Au$_{3}$AgIn (space group P3m1, No. 156)
functional: r²SCAN+rVV10
remark: doubtful
density of states within about 0.4 eV of the Fermi level: 0.365 states/eV per atom

Ni$_{2}$In$_{3}$, slab cut parallel to the (0001) plane, thickness ≈ 10 Å, Al substituted for the outermost In
functional: PBEsol
density of states within about 0.2 eV of the Fermi level: 0.339 states/eV per atom

Si2GeO6 (space group C222)
functional: PBEsol
remark: doubtful: the cell and its end members may not have kept one structure
energy of mixing from SiO2 and GeO2 in the P6222 structure: 3.257 meV/atom

Ge$_{3}$N$_{4}$, slab cut parallel to the (0001) plane, thickness ≈ 8 Å, As substituted for the outermost N
functional: HSE06@PBE
electron affinity: 4.34 eV

AgCu$_{3}$As$_{4}$S$_{4}$ (space group Pm, No. 6), neutral $\mathrm{V_{S}}$ defect (site 2 of 4), 24-atom supercell, elemental reference states
functional: PET-OMAD-S (machine-learned potential)
defect formation energy: 1.96 eV

Li$_{3}$PS$_{4}$ (space group I-42m, No. 121)
functional: PET-MAD-S 1.6 (machine-learned potential)
volume: 19.5 Å³/atom

ScInN$_{2}$ (space group C2/m, No. 12), (1 0 0) surface plane, film thickness 6.8 Å
functional: PBE
ionization energy: 4.03 eV

In$_{4}$GaAs$_{2}$Sb$_{3}$ (space group Cm, No. 8), (0 1 0) surface plane, film thickness 6.7 Å
functional: PBEsol+D3
electron affinity: 4.37 eV